Simulation summary

When the AlGaN (Al fraction 0.75)/In₀.₃₁₂₅Al₀.₄₃₇₅Ga₀.₂₅N heterojunction (substrate: GaN(0001)) is calculated with HSE06 + SOC, the electron barrier from the first layer into the second is -1.253 eV, the calculated first layer's gap is 4.544 eV and the calculated second layer's gap is 2.752 eV.
When the Hg₀.₀₆₂₅Cd₀.₉₃₇₅S₀.₇₅Se₀.₂₅/Hg₀.₁₂₅Mg₀.₈₇₅S₀.₅₆₂₅Se₀.₄₃₇₅ heterojunction (substrate: InP(001)) is calculated with HSE06 + SOC, the electron barrier from the first layer into the second is 0.804 eV, the hole barrier from the first layer into the second is 0.435 eV, the calculated first layer's gap is 1.718 eV and the calculated second layer's gap is 2.957 eV.
When NaNb0.5Sb0.5O3/LaGaO3 on LaGaO3(001) is calculated with a dielectric-dependent hybrid + SOC (remark: this method failed a lab check: barrier for electrons), the electron barrier from the first layer into the second is 1.426 eV.
We ran HSE06 + SOC on MgS0.375Se0.625/MgSe0.875Te0.125 on CdS(001) and found that its electron barrier from the first layer into the second is -0.032 eV, its hole barrier from the first layer into the second is -0.650 eV, its calculated first layer's gap is 3.710 eV and its calculated second layer's gap is 3.028 eV.
We ran a dielectric-dependent hybrid + SOC on the KTa₀.₇₅Nb₀.₂₅O₃/Ba₀.₅Pb₀.₅TiO₃ heterojunction (substrate: SrTiO₃(001)) (remark: this method failed a lab check: barrier for electrons) and found that its electron barrier from the first layer into the second is 0.119 eV.
When the SiGe (Ge fraction 0.5625)/Ge heterojunction (substrate: Si₀.₂₅Ge₀.₇₅(001)) is calculated with HSE06 + SOC, the electron barrier from the first layer into the second is 0.228 eV, the hole barrier from the first layer into the second is -0.378 eV, the calculated first layer's gap is 0.855 eV and the calculated second layer's gap is 0.704 eV.
We ran a dielectric-dependent hybrid + SOC on the β-Ga₂O₃/β-(In₀.₁₂₅Ga₀.₈₇₅)₂O₃ heterojunction (substrate: β-Al₀.₂₅Ga₁.₇₅O₃(−201)) and found that its electron barrier from the first layer into the second is -0.049 eV, its calculated first layer's gap is 5.118 eV and its calculated second layer's gap is 4.901 eV.
We ran HSE06 + SOC on the AlGaSb (Al fraction 0.75)/MgSeTe (Te fraction 0.5) heterojunction (substrate: Al₀.₁₈₇₅Ga₀.₈₁₂₅Sb(110)) (remark: this method failed a lab check: barrier for electrons) and found that its electron barrier from the first layer into the second is -0.096 eV.
We ran a dielectric-dependent hybrid + SOC on the β-(Al₀.₆₂₅Ga₀.₃₇₅)₂O₃/β-Al₀.₂₅In₀.₂₅Ga₁.₅O₃ heterojunction (substrate: β-Al₀.₂₅Ga₁.₇₅O₃(010)) and found that its electron barrier from the first layer into the second is -1.338 eV, its calculated first layer's gap is 6.448 eV and its calculated second layer's gap is 5.039 eV.
When Al0.5Ga0.5Sb/In0.125Al0.875As0.125Sb0.875 on GaSb(001) is calculated with HSE06 + SOC, the electron barrier from the first layer into the second is 0.058 eV, the hole barrier from the first layer into the second is 0.205 eV, the calculated first layer's gap is 1.184 eV and the calculated second layer's gap is 1.447 eV.
We ran HSE06 + SOC on the InAsP (P fraction 0.875)/InAlP (In fraction 0.875) heterojunction (substrate: InP(001)) and found that its electron barrier from the first layer into the second is 0.225 eV, its hole barrier from the first layer into the second is 0.114 eV, its calculated first layer's gap is 1.234 eV and its calculated second layer's gap is 1.573 eV.
We ran a dielectric-dependent hybrid + SOC on the NaSbO₃/PbZr₀.₂₅Ge₀.₇₅O₃ heterojunction (substrate: PbZr₀.₂₅Ge₀.₇₅O₃(001)) (remark: this method failed a lab check: barrier for electrons) and found that its electron barrier from the first layer into the second is 1.408 eV.
We ran HSE06 + SOC on the AlGaAs (Al fraction 0.6875)/Al₀.₅Ga₀.₅As₀.₈₁₂₅P₀.₁₈₇₅ heterojunction (substrate: GaAs(001)) and found that its electron barrier from the first layer into the second is -0.002 eV, its hole barrier from the first layer into the second is -0.040 eV, its calculated first layer's gap is 1.954 eV and its calculated second layer's gap is 1.911 eV.
We ran a dielectric-dependent hybrid + SOC on the BaSnO₃/LaLu₀.₇₅Y₀.₂₅O₃ heterojunction (substrate: LaLu₀.₇₅Y₀.₂₅O₃(001)) (remark: this method failed a lab check: barrier for electrons) and found that its electron barrier from the first layer into the second is 4.591 eV.
We ran HSE06 + SOC on the InGaAs (In fraction 0.625)/InAlAs (In fraction 0.625) heterojunction (substrate: InP(001)) and found that its electron barrier from the first layer into the second is 0.428 eV, its hole barrier from the first layer into the second is 0.185 eV, its calculated first layer's gap is 0.536 eV and its calculated second layer's gap is 1.149 eV.
We ran HSE06 + SOC on the GaAsSb (Sb fraction 0.1875)/Al₀.₁₂₅Ga₀.₈₇₅As₀.₈₇₅Sb₀.₁₂₅ heterojunction (substrate: In₀.₁₂₅Al₀.₈₇₅As(001)) and found that its electron barrier from the first layer into the second is 0.096 eV, its hole barrier from the first layer into the second is 0.140 eV, its calculated first layer's gap is 0.948 eV and its calculated second layer's gap is 1.184 eV.
When the In₀.₃₇₅Al₀.₆₂₅As₀.₅₆₂₅Sb₀.₄₃₇₅/InGaAs (In fraction 0.75) heterojunction (substrate: InAs₀.₅₆₂₅P₀.₄₃₇₅(001)) is calculated with HSE06 + SOC, the electron barrier from the first layer into the second is -0.977 eV, the hole barrier from the first layer into the second is 0.100 eV, the calculated first layer's gap is 1.266 eV and the calculated second layer's gap is 0.389 eV.
When the InAlSb (In fraction 0.25)/InAlSb (In fraction 0.5625) heterojunction (substrate: In₀.₅₆₂₅Al₀.₄₃₇₅Sb(001)) is calculated with HSE06 + SOC, the electron barrier from the first layer into the second is -0.294 eV, the hole barrier from the first layer into the second is -0.066 eV, the calculated first layer's gap is 1.243 eV and the calculated second layer's gap is 0.883 eV.
We ran HSE06 + SOC on the InGaAs (In fraction 0.8125)/AlAsSb (Sb fraction 0.6875) heterojunction (substrate: InAs(001)) and found that its electron barrier from the first layer into the second is 1.170 eV, its hole barrier from the first layer into the second is -0.031 eV, its calculated first layer's gap is 0.262 eV and its calculated second layer's gap is 1.401 eV.
When La0.5Bi0.5Al0.5Lu0.5O3/LaGaO3 on SrTiO3(001) is calculated with a dielectric-dependent hybrid + SOC (remark: this method failed a lab check: barrier for electrons), the electron barrier from the first layer into the second is 1.110 eV.
When the Hg₀.₅Zn₀.₅S₀.₂₅Se₀.₇₅/HgMgS (Hg fraction 0.625) heterojunction (substrate: InP(001)) is calculated with HSE06 + SOC, the electron barrier from the first layer into the second is 0.110 eV, the hole barrier from the first layer into the second is 0.451 eV, the calculated first layer's gap is 0.964 eV and the calculated second layer's gap is 1.524 eV.
We ran HSE06 + SOC on the HgMgS (Hg fraction 0.3125)/HgMgS (Hg fraction 0.125) heterojunction (substrate: GaAs(110)) and found that its electron barrier from the first layer into the second is 0.451 eV, its hole barrier from the first layer into the second is 0.381 eV, its calculated first layer's gap is 2.590 eV and its calculated second layer's gap is 3.422 eV.
We ran HSE06 + SOC on the Cd₀.₈₇₅Mg₀.₁₂₅S₀.₉₃₇₅Te₀.₀₆₂₅/Zn₀.₆₈₇₅Mg₀.₃₁₂₅Se₀.₅₆₂₅Te₀.₄₃₇₅ heterojunction (substrate: Hg₀.₄₃₇₅Cd₀.₅₆₂₅S(001)) and found that its electron barrier from the first layer into the second is 0.748 eV, its hole barrier from the first layer into the second is -0.689 eV, its calculated first layer's gap is 2.020 eV and its calculated second layer's gap is 2.079 eV.
When the AlGaP (Al fraction 0.375)/AlGaP (Al fraction 0.625) heterojunction (substrate: Al₀.₆₂₅Ga₀.₃₇₅P(001)) is calculated with HSE06 + SOC, the electron barrier from the first layer into the second is -0.138 eV, the hole barrier from the first layer into the second is 0.155 eV, the calculated first layer's gap is 2.221 eV and the calculated second layer's gap is 2.238 eV.
When the Zn₀.₀₆₂₅Cd₀.₉₃₇₅S₀.₁₂₅Te₀.₈₇₅/CdTe heterojunction (substrate: CdTe(001)) is calculated with HSE06 + SOC, the electron barrier from the first layer into the second is 0.166 eV, the hole barrier from the first layer into the second is -0.002 eV, the calculated first layer's gap is 1.103 eV and the calculated second layer's gap is 1.266 eV.
When the NaTa₀.₇₅Sb₀.₂₅O₃/PbTiO₃ heterojunction (substrate: NaTa₀.₇₅Sb₀.₂₅O₃(001)) is calculated with a dielectric-dependent hybrid + SOC (remark: this method failed a lab check: barrier for electrons), the electron barrier from the first layer into the second is -0.761 eV.
When the In₀.₅₆₂₅Al₀.₃₁₂₅Ga₀.₁₂₅P/GaAs heterojunction (substrate: GaAs(110)) is calculated with HSE06 + SOC, the electron barrier from the first layer into the second is -0.210 eV, the hole barrier from the first layer into the second is -0.597 eV, the calculated first layer's gap is 2.111 eV and the calculated second layer's gap is 1.304 eV.
We ran HSE06 + SOC on the MgSSe (Se fraction 0.125)/GaPSb (Sb fraction 0.5) heterojunction (substrate: Si₀.₀₃₁₂₅Ge₀.₉₆₈₇₅(110)) (remark: this method failed a lab check: barrier for electrons) and found that its electron barrier from the first layer into the second is -0.406 eV.
We ran HSE06 + SOC on the AlAsP (P fraction 0.75)/AlAsP (P fraction 0.4375) heterojunction (substrate: GaP(001)) and found that its electron barrier from the first layer into the second is 0.052 eV, its hole barrier from the first layer into the second is -0.222 eV, its calculated first layer's gap is 1.975 eV and its calculated second layer's gap is 1.806 eV.
When the Al₀.₄₃₇₅Ga₀.₅₆₂₅As₀.₆₂₅P₀.₃₇₅/Ge heterojunction (substrate: Ge(110)) is calculated with HSE06 + SOC (remark: this method failed a lab check: barrier for electrons), the electron barrier from the first layer into the second is -0.265 eV.
We ran HSE06 + SOC on MgS0.8125Te0.1875/Cd0.25Mg0.75S on Hg0.1875Zn0.8125Se(001) and found that its electron barrier from the first layer into the second is -0.480 eV, its hole barrier from the first layer into the second is 0.963 eV, its calculated first layer's gap is 3.195 eV and its calculated second layer's gap is 3.678 eV.
When the ZnCdSe (Zn fraction 0.1875)/ZnTe heterojunction (substrate: ZnTe(001)) is calculated with HSE06 + SOC, the electron barrier from the first layer into the second is 1.301 eV, the hole barrier from the first layer into the second is -0.768 eV, the calculated first layer's gap is 1.456 eV and the calculated second layer's gap is 1.989 eV.